At the r2SCAN with HSE06 band edges level, a sulfur substitutional on nitrogen in orthorhombic Ta3N5 (Cmcm, orthorhombic) (8f site at (0, 0.05, 0.12), in equilibrium with the host's decomposition products) (remark: further charges may be stable) shows a defect formation energy at the valence band maximum (q = +1) of -0.47 eV.